Calculated properties

Within r²SCAN, Sc8N5 (R-3m) is found to have a compression modulus of 123 GPa. MoLiRb₂Cl₆ (Fm-3m) was studied in r²SCAN+U+rVV10, where its modulus of rigidity equals 16 GPa and its elastic modulus equals 40 GPa. The (041) surface of Zn16SbSe15 (Cm) was studied in PBEsol, where its surface formation energy equals 0.36 J/m². Within r²SCAN, Ag2SiP2 (I-42d) is found to have a computed bandgap of 0.37 eV.